Calculated properties

With RPBE//r²SCAN+rVV10, we obtain for the etch step (*Ge)3Ge(NH2) + HCl(g) → (*Ge)2GeCl(NH2) + *GeH (HCl breaking the Ge-Ge back bond) on Ge(111) covered by 1 ML H (one per top Ge atom) (1.25 nm² cell) (remark: not checked against measurements; a proton is already shared or passed in the adsorbed state) an E_ads before reaction (negative = bound) of -0.23 eV.